Calculated properties

Within r²SCAN+rVV10 on rescaled PBEsol geometries, the [11̄1]-oriented step edge on the (110) face of Mo (molybdenum) [Im3̄m] (1 ML high, unreconstructed) (remark: this method missed its lab check) is found to have a formation energy per unit step length extrapolated to the non-interacting step limit from terrace widths between 6.4 and 14.0 Å of 178.0 meV/Å.

Within r²SCAN+rVV10 on rescaled PBEsol geometries, the [001]-oriented step edge on the (110) face of Cu (copper) [Fm3̄m] (1 ML high, unreconstructed) (remark: this method missed its lab check) is found to have a formation energy per unit step length extrapolated to the non-interacting step limit from terrace widths between 3.8 and 13.9 Å of 47.3 meV/Å.

Within RPBE on rescaled PBEsol geometries, the step along [011] on the (100) surface of Ir [Fm-3m] (unreconstructed, one layer high) (remark: the same calculation in r2SCAN+rVV10 missed its lab check; not converged with the slab's thickness or the k-mesh) is found to have a formation energy per unit step length extrapolated to the non-interacting step limit from terrace widths between 4.1 and 14.9 Å of 47.9 meV/Å.

The [011]-oriented step edge on the aluminum-terminated (100) face of NiAl (nickel monoaluminide) [Pm3̄m] (1 ML high, unreconstructed) was studied in r²SCAN+rVV10 on rescaled PBEsol geometries (remark: this method missed its lab check), where its formation energy per unit step length extrapolated to the non-interacting step limit from terrace widths between 4.0 and 12.1 Å equals 107.8 meV/Å.